r2SCAN predicts that orthorhombic ZnSrTe$_2$ [Pnma] has a formation energy from the elements of -1.12 eV per atom. r²SCAN+rVV10 gives orthorhombic PdNi$_3$Sb$_3$ [Pmn2$_1$] a formation energy from the elements of -0.28 eV per atom.